Calculated properties

Calculations on RbBaAs (space group #216) with r²SCAN+rVV10 (remark: doubtful: it includes the strain energy of another functional's geometry) yield an E_f of -0.90 eV atom⁻¹.

With GGA-PBEsol, we obtain for WRuIr2 (space group #123) a ρ_0λ averaged over transport directions of 10.44 10⁻¹⁶ Ω m², an ab-plane ρ × λ of 11.31 10⁻¹⁶ Ω m², a ρλ along the c-axis of 9.039 10⁻¹⁶ Ω m², a ν_VRH of 0.237, a longitudinal wave speed c_L in a polycrystal of 5.925 km/s and a v_t (polycrystal) of 3.477 km/s.

With HSE06, we obtain for Ag2HgSnS3Se (space group #8) (-2% uniaxial strain along [010]) a computed lowest direct bandgap of 0.867 eV, a strain-induced change in total energy of 1.682 meV per atom and a uniaxial stress (tension positive) of -0.996 GPa.

With HSE06, we obtain for BaMgAs2 (space group P-6m2) a computed bandgap energy of 0.00 eV.

With evGW@r²SCAN, we obtain for PbAl2S4 (space group #97) a computed bandgap energy of 3.25 eV.

Calculations on VInF3 (space group #221) with PBEsol+U yield an electron band mass of 0.39 m₀.

With GGA-PBEsol, we obtain for YCu4Ag (space group #216) an E_f of -0.24 eV atom⁻¹.

Calculations on MgYPtGe2 (space group I-4m2) with WC yield an E_f of -0.79 eV atom⁻¹.

With r²SCAN, we obtain for TaHf3C4 (space group #221) an E_f of -1.06 eV atom⁻¹.

Calculations on ScHf2N (space group Cmmm) with r²SCAN+SOC yield an E_f of -0.98 eV atom⁻¹.

With r²SCAN, we obtain for LiPtAl2 (space group #225) a λ_ep of 0.310 and an electron mean free path at 300 K of 18.63 nm.

With PBEsol+D4, we obtain for NS (space group #14) (at 6 GPa) (remark: without LO-TO splitting) a highest Γ-point phonon frequency of 952 1/cm.

With HSE06, we obtain for RbTlS (space group #160) a computed bandgap energy of 2.15 eV.

Calculations on SrCaAu2Zn (space group #44) (+2% uniaxial strain along [001]) with r²SCAN+SOC yield an atomic volume of 24.6 Å³/atom.

With r²SCAN, we obtain for Sr2N2Cl (space group #15) (-3% biaxial strain in the (001) plane) (remark: without LO-TO splitting) a highest Γ-point phonon frequency of 1284 1/cm.

Calculations on Na3Ag3Sb2 (space group #166) (+2% uniaxial strain along [0001]) with HSE06 yield an avg. transverse strain ε_T of -0.408 %.

With GGA-PBEsol, we obtain for Sr6Te4SSe (space group #12) an atomic volume of 33.4 Å³/atom.

Calculations on Ca2MgTeO6 (space group #12) with MACE-MPA-0+D3(BJ) (machine-learned potential) (remark: without LO-TO splitting) yield a highest Γ-point phonon frequency of 741 1/cm.

With HSE06, we obtain for Y2Ga2AlBAs6 (space group C2) a maximum phonon frequency at Γ (simulation cell) of 505.9 1/cm.

Calculations on Lu2BiSbO6 (space group R3) with MACE-MPA-0 (machine-learned potential) yield an atomic volume of 16.5 Å³/atom.

Calculations on Ba2GeAl (space group R3m) with GGA-PBEsol yield an E_f of -0.40 eV atom⁻¹.

Calculations on Ca2SiO4 (space group #11) with HSE06 yield a computed lowest direct bandgap of 6.008 eV.

Calculations on MoSi2-type Au2Al (+3% biaxial strain in the (110) plane) with LDA (remark: doubtful) yield a strain-induced change in total energy of 13.45 meV per atom.

With GGA-PBEsol, we obtain for Ba2InTaO6 (space group Fm-3m) an atomic volume of 14.2 Å³/atom.